Crystal & Symmetry & Theory & Result \\
\hline
Ag2 Li2 Sb2 Sr1 & No. 166 & r2SCAN & interband ε2 (3 eV) 12; interband ε2 (5 eV) 7.9 \\
In4 La1 Pd2 Y1 & No. 38 & r2SCAN & mean Bader basin volume (La) 22.9 Å³; mean Bader basin volume (Y) 17.6 Å³; mean Bader basin volume (Pd) 23.5 Å³; mean Bader basin volume (In) 24.0 Å³ \\